Computed values

r²SCAN run on BeZn5Se6 (space group P3m1) finished: formation energy from the elements = -0.83 eV per atom
GGA-PBEsol run on Sc4GaN5 (space group Immm) finished: average electron effective mass = 0.27 m_0